First-principles data

At the DFT-r2SCAN level, the (011) surface plane of UPtGe (space group Imm2, no. 44) (Ge-terminated, with U beneath and, on the other side, Pt-terminated, with U beneath) shows an average surface energy of 1.30 J/m^2 and an isotropic part of the mean tensile surface stress of 1.1 N/m.
At the DD-RSH-CAM level, a H interstitial defect (H_i) in ordered CdSe0.5S0.5 (space group P-4m2, no. 115) (remark: further charges may be stable) shows a transition level ε(+/−) measured from the VBM of 2.22 eV and a transition level ε(+/−) measured down from the CBM of 0.04 eV.
According to r2SCAN with HSE06 band edges, a B vacancy (V_B) in Ba8Al10O5(BO3)12 (space group P-1, no. 2) (site multiplicity 2, Wyckoff letter i, coordinates 0.07, 0.43, 0.33) (remark: further charges may be stable) has a 0–0 transition energy for hole capture starting from charge state -2 of 3.20 eV and a Franck–Condon shift for hole capture at charge -2 of 2.40 eV.
At the r2SCAN with HSE06 band edges level, an As vacancy (V_As) in Zn2As2O7 (space group C2/c, no. 15) (Wyckoff site 8f, x = 0.1, y = 0.0, z = 0.31, optimal growth conditions for forming this defect) shows a formation energy (EF = Eg/2) of 6.03 eV.
According to DFT-r2SCAN, the (111) surface plane of AuBe5-type ZrCu5 (terminated by half a plane of Cu, with Cu and Zr beneath) has a vacuum work function of 4.45 eV.
At the DFT-r2SCAN level, the (110) surface of ZrCu (space group Cm) (ending in Cu over Zr and Cu) shows a vacuum work function of 4.09 eV.
According to DFT-r2SCAN, the (001) surface plane of Mg2C3 (space group C2/m, no. 12) (Mg-terminated, with C beneath) has a surface energy γ of 1.15 J/m^2.
According to PBE0, an O vacancy next to Sr on the Hf site (V_O–Sr_Hf) in ordered Hf0.5Zr0.5O2 (space group Pc, no. 7) (compositionally ordered alloy) (remark: the host may rearrange around Sr_Hf–v_O(+2)) has a pair binding energy for Sr_Hf^0 + V_O^2+ ⇌ (Sr_Hf-V_O)^2+ (positive = bound) of 1.09 eV.
At the r2SCAN+rVV10 with HSE06 band edges level, a Ga vacancy (V_Ga) in hexagonal GaS (growth conditions giving the lowest defect formation energy) (remark: further charges may be stable) shows a formation energy (EF = Eg/2) of 2.02 eV.
At the r2SCAN+rVV10 level, the (101) surface of PaCl4 (space group I41/amd) (ending in Cl over Cl and 2 Cl) shows a site-projected magnetic moment of the outermost Pa atoms of 0.88 Bohr magnetons.
According to r2SCAN with HSE06 band edges, a Ti vacancy (V_Ti) in Ca4TiN4 (space group P-1, no. 2) has a number of singly occupied orbitals in the -2 charge state of 0.00 and a number of singly occupied orbitals in the -4 charge state of 0.00.
At the DFT-r2SCAN level, the (-122) surface plane of SrAg2BiF8 (space group P-1, no. 2) (SrAg2BiF8-terminated, with SrAg2BiF8 beneath) shows a vacuum work function of 5.96 eV.
At the DFT-r2SCAN level, the (110) surface plane of FeNiAl2 (space group P4/mmm, no. 123) (terminated by half a plane of FeNi, with 2 Al beneath) shows a surface energy γ of 2.59 J/m^2.
According to r2SCAN with HSE06 band edges, C on the Bi site (C_Bi) in half-Heusler ScNiBi (growth conditions giving the lowest defect formation energy) has a charge-state +1 formation energy (EF at the VB maximum) of 4.43 eV, a charge-state 0 formation energy (EF at the VB maximum) of 4.09 eV and a charge-state -1 formation energy (EF at the VB maximum) of 4.10 eV.
According to r2SCAN+U, orthorhombic LaTiO3 (space group Pnma) has a nearest-neighbour Ti–O distance of 2.01 angstrom and a nearest-neighbour La–O distance of 2.40 angstrom.
At the DFT-r2SCAN level, the (110) surface plane of pyrite IrO2 (O-terminated, with Ir2O2 beneath) shows an outward displacement of the outermost O atoms relative to the slab centre of -0.02 angstrom.